Calculations on tetragonal CsLiZnS2 (I-4m2, #119) with a fit to the RPA's screening (on r2SCAN's bands) yield an inverse screening length of 1.25 Å⁻¹.
Calculations on monoclinic Mg2H(BH4)3 (Cc, #9) with a fit to the RPA's screening (on r2SCAN's bands) yield an inverse screening length of 1.16 Å⁻¹.
Calculations on rhombohedral CsLiGa2Br6 (R3, #146) with a fit to the RPA's screening (on r2SCAN's bands) yield an inverse screening length of 1.13 Å⁻¹.
With a fit to the RPA's screening (on r2SCAN's bands), we obtain for tetragonal lithium tetrahydroberyllate (Li2BeH4) (I4_1/a, #88) an inverse screening length of 1.14 Å⁻¹.
With a fit to the RPA's screening (on r2SCAN's bands), we obtain for hexagonal LiPbBiCl6 (P-6, #174) an inverse screening length of 1.26 Å⁻¹.
Calculations on monoclinic PbHf2O5 (C2/m, #12) with a fit to the RPA's screening (on r2SCAN's bands) yield an inverse screening length of 1.38 Å⁻¹.
Calculations on trigonal Ga2SeS (P-3m1, #164) with a fit to the RPA's screening (on r2SCAN's bands) yield an inverse screening length of 1.22 Å⁻¹.
Calculations on orthorhombic BaCaPb (Pnma, #62) with a fit to the RPA's screening (on r2SCAN's bands) yield an inverse screening length of 1.10 Å⁻¹.